DFT results

B3LYP-D4/C-PCM predicts that the intermediate in the aqueous cleavage of the In-N bond of In(NH2)2(NH3)-NHIn(NH2)2(NH3) (a cluster model of InN) by F⁻ (3 further explicit waters, etchant at 1 mol/L, a path on which the metal first binds the new group; at this point: with the bond whole and a new group other than water on the metal) has a length of the In–N bond to the leaving group of 2.287 Å.

B3LYP-D4/C-PCM predicts that TS1 of aqueous In-N oxidation by H2O2 in the InN cluster model InCl2(H2O)-NH2 (3 further explicit waters, etchant at 1 mol/L, multistep oxidation; at this point: In-O forms and H transfer) has a length of the In–N bond to the leaving group of 2.255 Å, an imaginary-mode frequency νi (magnitude) of 931 cm-1, an incipient In–O bond length of 2.532 Å and an angle of the bond being formed to the leaving-group bond of 85 degrees.